Simulation summary

## ScCu3In2O6 (010) (space group C2/m, monoclinic), 14.8 Å thick film
PBEsol results
surface energy per unit area: 0.96 J/m^2